DFT results

formula; space group; method; σ_abs/V for a small spherical nanoparticle in water at λ = 400–700 nm [μm²/μm³]; σ_abs/V for a small spherical nanoparticle in water at λ = 700–1350 nm [μm²/μm³]
Fe5Ni4; I4/mmm; DFT-r2SCAN; 15; 4.4
ScHfPTe; R3m; DFT-r2SCAN; 15; 6.9
CrFe4Co; P4/mmm; DFT-r2SCAN; 9.9; 4.6
Sr2Ag3Ga; Fmmm; DFT-r2SCAN; 34; 6.9
LaZnGe; P63/mmc; DFT-r2SCAN; 13; 3.8
W2Ni3Ir4; C2/m; DFT-r2SCAN; 7.7; 3.7
NbPt6Sn; P4/mmm; DFT-r2SCAN; 8.3; 3.0
NbMnAu2; P4/mmm; DFT-r2SCAN; 18; 3.9
TaVSi; P4/nmm; DFT-r2SCAN; 11; 5.4
NiRh4Ga3; Pmmm; DFT-r2SCAN; 14; 4.4
TiRuC; P-62m; DFT-r2SCAN; 7.2; 3.9
Ni4Zn3In; R-3m; DFT-r2SCAN; 27; 6.4